Simulation summary

When a (010)-oriented Pd5Te2 surface (C2/m) is calculated with DFT-r2SCAN, the surface energy σ is 0.6 J m⁻². We ran DFT-r2SCAN on the (100) surface of DyRhO3 (Pnma) and found that its surface energy σ is 1.9 J m⁻². We ran DFT-r2SCAN on a (111)-oriented Ga4FeTc3 surface (P4/mmm) and found that its surface energy σ is 1.4 J m⁻². We ran DFT-r2SCAN on a (011)-oriented ReNb12Bi3O36 surface (P1) (remark: may be polar) and found that its surface energy σ is 0.9 J m⁻². We ran DFT-r2SCAN on a (010)-oriented HgMg2S3 surface (Fdd2) and found that its surface energy σ is 0.5 J m⁻². When a (31-1)-oriented AlPt4Ge3 surface (Cm) is calculated with DFT-r2SCAN, the surface energy σ is 0.9 J m⁻². We ran DFT-r2SCAN on a (10-11)-oriented GaCo4Ge3 surface (R3) and found that its surface energy σ is 1.4 J m⁻². When a (12-31)-oriented SnTe2 surface (P-3m1) is calculated with vdW-DF3-opt2, the surface energy σ is 0.4 J m⁻².